DFT results

* adsorbed Ir5 cluster on an α-cristobalite SiO₂(101) slab with areal densities of 2.4 nm⁻² for OSi(CH3)3 and 2.4 nm⁻² for OH, lowest-energy geometry found, no chemical reaction with the support: r²SCAN+rVV10 (remark: this method missed its lab check; may include a change of the surface itself; an atom lies within the surface; rests on an intact structure that is metastable against reacting with the surface) energy released per atom when isolated adatoms aggregate into the cluster (positive if exothermic) 2.23 eV, ΔE for detaching one adatom to infinite separation on the surface 2.87 eV, excess energy per atom relative to the bulk metal 3.50 eV, average energy per atom needed to remove all atoms of the cluster from the surface to vacuum as free atoms 4.08 eV, fragmentation energy, N → 3 + 2 atoms, both fragments adsorbed 3.75 eV
* O vacancy with 2 added F near the a-SiO₂/a-InGaZnO₄ interface (model 2), depth in a-InGaZnO₄ = 0.5 Å, relative to interface 2: HISS (remark: one site in one model; not checked against measurements) EB (positive = exothermic binding) from 2 atomic F, same charge 0 on both sides of the reaction 10.33 eV
* isolated neutral Nb–Os atom pair, lowest state found, referenced to the free atoms: scalar-relativistic MP2 (remark: not checked against measurements; lacks spin-orbit coupling, which matters here; far from CCSD(T), as second order isn't enough) interaction energy ΔE_int at 1.4 Å 19.44 eV, interaction energy ΔE_int at 1.5 Å 6.277 eV, interaction energy ΔE_int at 1.6 Å -1.804 eV, interaction energy ΔE_int at 2 Å -7.006 eV
* CH2N adsorbed on Ni/Si-terminated NiSi(010) (axes b < a < c): RPBE//rev-vdW-DF2 (remark: the same calculation in rev-vdW-DF2 missed its lab check) ΔEf (vs. CH₄(g), NH₃(g), H₂(g)) 1.65 eV
* single Ag adatom on 1.5% biaxially tensile-strained Cu(100): transition-state theory on r²SCAN+rVV10 (remark: not checked against measurements) Γ_hop per path in the easiest direction at 25 °C 34000 s⁻¹, Γ_hop per path in the easiest direction at 100 °C 1.3e+06 s⁻¹, Γ_hop per path in the easiest direction at 250 °C 8.1e+07 s⁻¹, Γ_hop per path in the easiest direction at 400 °C 8e+08 s⁻¹
* cubic GaAs (gallium(III) arsenide) in No. 216, non-dissociated screw dislocation, Burgers vector 1/2⟨110⟩, line along ⟨110⟩, core structure: glide set, reconstructed with a double period, dipole array with cores 20 Å apart: HSE06 on r²SCAN geometries (remark: this method missed its lab check) energy of the highest occupied state above the bulk valence band maximum, for a bulk band gap of 1.36 eV 0.16 eV, lowest empty electronic level referenced to the bulk Ev (Eg,bulk = 1.36 eV) 1.16 eV
* Al-terminated θ-CuAl₂(110) surface with one N adatom per supercell, cut with its top layer 1.35 Å above the next (Al) layer, termination variant 1, 163 Å² surface cell: LAK + Boltzmann transport (remark: the same calculation in r2SCAN missed its lab check on pure metals) 1 − p, with p the Fuchs specularity parameter (0 for specular reflection) 0.656, Δρ·d per surface, thick-film limit, averaged over current directions 8.81 μΩ cm nm, resistivity increase due to surface scattering times film thickness, per surface, for thick films carrying current along [001] 7.90 μΩ cm nm, resistivity increase due to surface scattering times film thickness, per surface, for thick films carrying current along [1-10] 9.73 μΩ cm nm, diffuse scattering cross-section per defect, σ_diff 43.1 Å², Δ(ρt) relative to the clean surface, per defect per nm² 5.80 μΩ cm nm
* cyclo[C(C)CHCHCHCH] adsorbed on the Ni-terminated (100) surface of δ-Ni₂Si (lattice axes b < a < c): r²SCAN+rVV10//rev-vdW-DF2 (remark: the same calculation in rev-vdW-DF2 missed its lab check) formation energy with CH₄(g) and H₂(g) as reference states 7.76 eV
* clean AlN(10-10) with adsorbed H₂, molecularly adsorbed at 1.08 per nm²: RPBE-D3//r²SCAN+rVV10 (remark: not checked against measurements; at best metastable, as a reacted form is lower in r2SCAN+rVV10) Ead (negative values indicate attraction to the surface) -0.23 eV
* a-InGaZnO₄, O atom (bonded to 1 In, 1 Ga and 1 Zn; 3.16 Å from the defect) at an O vacancy (charge +2; the missing O was bonded to 1 In, 1 Ga and 1 Zn; nearest metals Zn at 2.3 Å, In at 2.6 Å, Ga at 2.7 Å, Zn at 3.2 Å and In at 3.4 Å): r²SCAN (remark: such values missed their lab check; a learned potential made the glass) C_Q (e²qQ/h) of ¹⁷O 5.58 MHz, asymmetry parameter η of the electric field gradient tensor 0.41
* the gas-phase dissociative electron attachment e⁻ + GeH3(OH) → GeH2(OH) + H⁻: r²SCAN-D4//ωB97X-D3(BJ) (remark: not checked against measurements) thermochemical threshold at 0 K 2.70 eV
* ionizing collision of an electron with a free MnS₂ molecule producing MnS + S⁺ + 2e: r²SCAN-D4//ωB97X-D3(BJ) (remark: not checked against measurements) thermochemical threshold at 0 K 13.48 eV
* gaseous MoO2(OMe)2, name: dimethoxodioxomolybdenum: binary-encounter-Bethe (BEB) theory on Hartree-Fock orbitals with an ωB97M-V threshold (remark: not checked against measurements; Hartree-Fock's electronic state may differ from DFT's) ⟨σ_ion v⟩ for Maxwellian electrons at kT_e = 2 eV 1.1e-16 m³/s, ⟨σ_ion v⟩ for Maxwellian electrons at kT_e = 3 eV 1.3e-15 m³/s, ⟨σ_ion v⟩ for Maxwellian electrons at kT_e = 5 eV 1.1e-14 m³/s, ⟨σ_ion v⟩ for Maxwellian electrons at kT_e = 10 eV 7.4e-14 m³/s
* an extra Mo atom in amorphous Ta2O5, charge +1, Fermi level at mid-gap, mean over cells' lowest sites: r²SCAN (remark: not checked against measurements; a learned potential made the glass) incorporation energy with respect to bulk Mo 1.09 eV, solution energy with a gas-phase Mo atom as reference -4.53 eV
* the gas-phase dissociative electron attachment e⁻ + AlMeCl → AlMe + Cl⁻: r²SCAN-D4//ωB97X-D3(BJ) (remark: not checked against measurements) thermochemical threshold at 0 K 0.37 eV
* In-Ga-Zn oxide (amorphous, 3:1:1 metal atomic ratio), Zn atom (bonded to 4 O; 3.46 Å from the defect) at an O vacancy holding two H (charge 0; as two H on metals; the missing O was bonded to 1 In and 3 Zn; nearest metals Zn at 1.9 Å, Zn at 2.1 Å, In at 2.1 Å, Zn at 2.8 Å and Zn at 3.3 Å): HSE06 on r²SCAN geometries (remark: such values missed their lab check; a learned potential made the glass) zinc-67 quadrupolar coupling C_Q 46.3 MHz
* In-Ga-Zn oxide (amorphous, 2:1:1 metal atomic ratio), O atom (neighbours Zn at 2.00 Å (which has 5 O), Zn at 2.03 Å (4 O), In at 2.11 Å (5 O), In at 2.19 Å (5 O)), undefected host, quenched structure no. 4, broadening width 1 eV, energies corrected to reproduce the experimental peak in ZnO: LAK with a full core hole on r²SCAN geometries (remark: such values missed their lab check; a learned potential made the glass) E_onset (O K-edge, σ = 0.25 Mb) 531.27 eV, O K-edge XAS centroid (528–548 eV) 538.65 eV, 1st peak energy in O K-XANES (of 4 peaks) 533.1 eV, O K-edge photoabsorption peak location (no. 2 of 4) 534.8 eV, energy of the 3rd of 4 absorption maxima at the oxygen K edge 539.6 eV, E_peak (O K-edge XAS, peak 4 of 4) 543.6 eV
* an O vacancy near the interface of amorphous HfO2 on amorphous InGa3Zn2O8, 0.7 Å into the amorphous InGa3Zn2O8 from interface 2, total charge 0, reaction: the O vacancy + H2 → 2 H on its cations: r²SCAN (remark: one path at one site in one model; may include a change elsewhere in the stack; only H's modes are counted, with one too many at the saddle; not checked against measurements) ZPE correction to the forward barrier (H) -0.042 eV, zero-point correction to the forward migration or reaction barrier for ²H -0.029 eV, change in reverse barrier height due to zero-point energy, H case -0.013 eV, ΔZPE‡_rev (D) -0.009 eV, reaction-energy shift from zero-point motion for ¹H -0.028 eV, ZPE correction to the reaction energy (D) -0.020 eV
* hafnon (hafnium orthosilicate), antimony-on-hafnium substitution, charge +1, atom: O with 1 Si at 1.66 Å, 1 Sb at 2.05 Å and 1 Hf at 2.31 Å, 2.0 Å from the defect: HSE06 ΔSCF on r²SCAN geometries (remark: such values missed their lab check) ΔBE(O 1s) vs. defect-free bulk 0.84 eV
* c-silicon, silicon interstitial adjacent to a substitutional germanium impurity, charge -1, spin 1/2, about Cs symmetry, nucleus: Si with 3 Si at 2.29 to 2.47 Å and 1 Ge at 2.50 Å, part of the defect, 2.5 Å from the atom with the most spin: HSE06 (remark: probably depends on the cell's size; sensitive to the k-mesh; the isotropic part lacks core polarization) A_iso(²⁹Si) -11.3 MHz, A_dip(²⁹Si) (A∥ = A_iso + 2A_dip) -15.3 MHz
* WSe₂ multilayer (N = 4) with the atomic-plane sequence AbA CaC AbA BcB, stacking order: bottom → top, anions: uppercase: optB86b-vdW (remark: not checked against measurements) ⟨φ⟩_2 − ⟨φ⟩_1 (layer averages of the electrostatic potential at the atoms, numbered from the lowest layer) 57.1 mV, ⟨φ⟩_3 − ⟨φ⟩_2 (layer averages of the electrostatic potential at the atoms, numbered from the lowest layer) -49.3 mV, ⟨φ⟩_4 − ⟨φ⟩_3 (layer averages of the electrostatic potential at the atoms, numbered from the lowest layer) -58.3 mV
* Sc-substituted wurtzite GaN (25% cation-site substitution), (0001) film, +2% biaxial strain, one Ga₃₆Sc₁₂N₄₈ SQS, single-domain: r²SCAN+rVV10 (remark: not checked against measurements) elastic constant C11 280 GPa, elastic constant C12 123 GPa, elastic constant C13 112 GPa, elastic constant C33 228 GPa, elastic constant C44 89 GPa
* gas-phase dissociative ionization e⁻ + SnH(OMe) → SnH⁺ + OCH3 + 2 e⁻: B2GP-PLYP-D3(BJ)//ωB97X-D3(BJ) (remark: not checked against measurements) thermochemical threshold at 0 K 10.59 eV
* elementary step Al(CH₃)₂F* → Al(CH₃)F* + CH₃* on NiAl(110) with mixed Al/Ni termination: harmonic transition-state theory on RPBE//rev-vdW-DF2 log₁₀ of the forward rate constant kf (s⁻¹) at 200 °C 8.8, log₁₀ of the forward rate constant kf (s⁻¹) at 300 °C 9.5, log₁₀ of the forward rate constant kf (s⁻¹) at 400 °C 9.9, 300 °C reverse rate constant per site at unit coverages, log10(k/s⁻¹) 11.6, log10 of the reactive sticking coefficient at 300 °C -4.3
* gaseous Au(PF3), name: (trifluorophosphine)gold: ωB97X-D3(BJ) net Hirshfeld charge on the Au atom -0.10 e, net charge on the trifluorophosphine ligand from Hirshfeld population analysis 0.09 e, Hirshfeld spin population on the Au atom 0.85, Hirshfeld spin population on the trifluorophosphine ligand 0.15
* the gas-phase dissociative ionization e⁻ + Me2SO2 → CH3SO2CH2 + H⁺ + 2 e⁻, parent molecule: dimethyl sulfone: B2GP-PLYP-D3(BJ)//ωB97X-D3(BJ) (remark: not checked against measurements) thermochemical threshold at 0 K 17.94 eV
* amorphous Si3N4 with 4.3 NH2 and 4.3 NH per nm², reacted CO (inserted into a surface Si-N bond), coverage 0.86 per nm²: r²SCAN on r²SCAN+rVV10 geometries (remark: one small patch, and a learned potential made the glass; the surface is metastable, as it has a lower form; other products may be lower) vacuum level with the adsorbate relative to that of the adsorbate-free surface 0.57 eV
* SiCl3OC(CH3)(CHC(CH3)(O)) adsorbed on Si-terminated MnP-type RhSi(011) (axes b < a < c): r²SCAN+rVV10//rev-vdW-DF2 (remark: the same calculation in rev-vdW-DF2 missed its lab check on binding energies; a lower, chelated state may have been missed) free energy of adsorption with harmonic vibrational contributions at 200 °C and 10 Pa -0.89 eV, free energy of adsorption with harmonic vibrational contributions at 300 °C and 10 Pa -0.58 eV, free energy of adsorption with harmonic vibrational contributions at 400 °C and 10 Pa -0.27 eV
* a free-standing (100) film of 4 cation layers cut from anatase (I41/amd) TiO2, bare: HSE06 on r²SCAN+rVV10 geometries (remark: not checked against measurements; the k-mesh can miss a band edge) depth of the bulk conduction band minimum below the mean vacuum level of the two faces 4.31 eV
* the aqueous cleavage of the Si-N bond of SiF3-N(SiH3)2 (a cluster model of silicon nitride) by HF, 3 further explicit waters, etchant at 1 mol/L, associative path: PBE0-D3(BJ)/SMD//B3LYP-D4 (remark: this method missed its lab check; the change with temperature is unreliable; ωB97M-V's Si-N barriers are far below those from measured etch rates) lg(k/s⁻¹) per bond from Eyring theory at 80 °C and c(etchant) = 1 mol/L 5.8
* an isolated pair of neutral Ca and Nb atoms, lowest electronic state found, classical scattering by the repulsive part of the potential, by centre-of-mass energy: scalar-relativistic ωB97M-V (remark: not checked against measurements) diffusion cross section at 100 eV 4.08 Å², diffusion cross section at 300 eV 2.48 Å², diffusion cross section at 1000 eV 1.30 Å², diffusion cross section at 3000 eV 0.629 Å²
* Ag_6 cluster on a 1T-HfS₂ monolayer, prior to any reaction with the substrate: rev-vdW-DF2 (remark: the same calculation in r2SCAN+rVV10 missed its lab check) energy of the heaped or upright form less the flat-lying form -0.31 eV